Task: estimate the HSE06 with r2SCAN's spin-orbit shift result for the Mo<sub>0.5</sub>W<sub>0.5</sub>Se<sub>2</sub>/GeBi<sub>2</sub>Te<sub>4</sub> vdW heterojunction.
Answer: theoretical bandgap of Mo<sub>0.5</sub>W<sub>0.5</sub>Se<sub>2</sub> 1.76 eV

Q: What does HSE06 with r2SCAN's spin-orbit shift give for the SrFI/Bi<sub>2</sub>Te<sub>2</sub>Se vdW heterojunction?
A: The theoretical bandgap of SrFI is 5.42 eV.

Task: estimate the HSE06 with r2SCAN's spin-orbit shift result for the BiClTe/Bi<sub>2</sub>Te<sub>3</sub> vdW heterojunction.
Answer: theoretical bandgap of BiClTe 1.54 eV

Q: What does HSE06 with r2SCAN's spin-orbit shift give for the SnS<sub>2</sub>/PbBi<sub>2</sub>Te<sub>4</sub> vdW heterojunction?
A: The theoretical bandgap of SnS<sub>2</sub> is 2.46 eV.

Task: estimate the HSE06 with r2SCAN's spin-orbit shift result for MoTe2 on Bi2Te2Se (remark: unreliable, as it has next to no gap).
Answer: theoretical bandgap of MoTe<sub>2</sub> 1.37 eV

Task: estimate the HSE06 with r2SCAN's spin-orbit shift result for the MoS<sub>2</sub>/Bi<sub>2</sub>Te<sub>2</sub>Se vdW heterojunction.
Answer: theoretical bandgap of MoS<sub>2</sub> 2.07 eV

Task: estimate the HSE06 with r2SCAN's spin-orbit shift result for the ScOBr/PbBi<sub>2</sub>Te<sub>4</sub> vdW heterojunction.
Answer: theoretical bandgap of ScOBr 4.83 eV

Q: What does HSE06 with r2SCAN's spin-orbit shift give for the GeH/PbBi<sub>2</sub>Te<sub>4</sub> vdW heterojunction?
A: The theoretical bandgap of GeH is 1.95 eV.